Simulation summary

We ran v2-sregTM on Ni3Sn [Fm-3m] (at 8 GPa) and found that its density of states N(E) averaged over approximately E_F ± 0.2 eV is 0.664 states/eV per atom and its ⟨v_F⟩ is 4.873 10⁵ m/s. We ran GAM on CrMo2W2N5 [P3m1] (under uniaxial strain of +1.5% in the [0001] direction) and found that its density of states N(E) averaged over approximately E_F ± 0.2 eV is 0.732 states/eV per atom, its E_strain is 3.654 meV atom⁻¹ and its uniaxial stress (+ tensile, − compressive) is 8.112 GPa. We ran MS-PBEl on CS2 [P6_3/mmc] (at a pressure of 1.5 GPa) and found that its density of states N(E) averaged over approximately E_F ± 0.2 eV is 0.576 states/eV per atom. We ran LDA on SnVS2Se2 [P-3m1] and found that its density of states N(E) averaged over approximately E_F ± 0.2 eV is 0.334 states/eV per atom, its near-E_F spin polarization is 18.54 %, its Voigt–Reuss–Hill shear modulus is 26.96 GPa, its VRH Young's modulus is 65.84 GPa, its stiffness matrix element C11 is 123.0 GPa and its stiffness matrix element C12 is 19.97 GPa. When GaAlPt2Rh [Cmmm] (ε_biax = +1.2% in the (100) plane) is calculated with PBEsol, the density of states N(E) averaged over approximately E_F ± 0.2 eV is 0.265 states/eV per atom, the E_strain is 3.730 meV atom⁻¹ and the mean in-plane stress σ_∥ (positive = tensile) is 3.471 GPa. We ran r²SCAN+rVV10 on SnAu5 [R32] (ε_biax = +1.5% in the (0001) plane) (remark: doubtful: the k-mesh, or the interpolation on it, may be too coarse) and found that its density of states N(E) averaged over approximately E_F ± 0.2 eV is 0.294 states/eV per atom. When Co7Ge [Pmm2] is calculated with PBEsol, the density of states N(E) averaged over approximately E_F ± 0.2 eV is 1.165 states/eV per atom, the near-E_F spin polarization is -61.13 % and the largest on-site spin moment is 1.647 μB. We ran HSE06 on CoRhV2 [P4/mmm] and found that its density of states N(E) averaged over approximately E_F ± 0.2 eV is 0.814 states/eV per atom and its ⟨v_F⟩ is 4.518 10⁵ m/s. We ran r2SCAN on RhNiV2 [Cmcm] (under uniaxial strain of +2% in the [100] direction) and found that its density of states N(E) averaged over approximately E_F ± 0.2 eV is 1.008 states/eV per atom, its E_strain is 1.935 meV atom⁻¹ and its uniaxial stress (+ tensile, − compressive) is 2.339 GPa. We ran r2SCAN on Cu5S4Te [I-4] and found that its density of states N(E) averaged over approximately E_F ± 0.2 eV is 0.771 states/eV per atom. When WP4 [C2/c] is calculated with LDA, the density of states N(E) averaged over approximately E_F ± 0.2 eV is 0.114 states/eV per atom. We ran r2SCAN on Ni3Mo [P6_3/mmc] and found that its density of states N(E) averaged over approximately E_F ± 0.2 eV is 0.972 states/eV per atom, its Voigt–Reuss–Hill shear modulus is 98.89 GPa, its VRH Young's modulus is 262.2 GPa, its relative energy E_rel (reference: Pmmn structure) is 63.53 meV atom⁻¹, its polycrystalline Poisson's ratio ν (Hill average) is 0.326 and its longitudinal wave velocity of the polycrystalline aggregate is 6.263 km/s.